formula; space group; system; theory; result
intermetallic Nb₂Fe₃Mo; R-3m; -; HSE; formation energy from the elements 0.73 eV atom⁻¹
MgZn₅Se₂Te₄; P3m1; +1.2% biaxial strain in the (0001) plane; GGA-PBEsol; average electron effective mass 0.11 m0
9R-barium metagermanate; -; -; LDA; average electron effective mass 0.34 m0
LiAgIn₂Se₄ (lithium silver indium selenide); I-4; -; MACE-MPA-0 (machine-learned potential); lowest q = 0 optical phonon frequency ν_opt (minus sign if imaginary) 40.15 cm^-1